amorphous HfO2 with 6.7 OH per nm², reaction O-H* + HfCp(OMe)3 → O-Hf(C5H5)(OMe)2* + MeOH (HfCp(OMe)3 = (cyclopentadienyl)trimethoxohafnium) at a full inhibitor layer of aniline (bound by aniline + OH* → C6H6N* + H2O; 4.2 per nm²), 1.19 nm² cell / rev-vdW-DF2//r2SCAN+rVV10 (remark: not checked against measurements; a surface atom is drawn up, over an unknown barrier; an unconfirmed saddle; one patch of a glass that a learned potential made) / transition-state energy (relative to the separated reactants) 1.59 eV / activation barrier (from the adsorbed state) 2.17 eV / shift of the transition-state energy by the inhibitor (inhibited less uninhibited surface, each at its best site) 3.08 eV